{"compound": "amorphous SiBCN with 8% H (modelled as Si28B24N54C8H10)", "system": "one H2 molecule, at one cell's lowest site, centred 2.53 Å from the nearest atom of the undisturbed glass, closest contact H to H 2.51 Å", "method": "r²SCAN on r²SCAN+rVV10 geometries", "remark": "not checked against measurements; the glass is a bond-switching model; for the intact gas, which may also react with the glass", "ΔE_sol (free gas → dissolved state, negative if exothermic) [eV]": -0.06}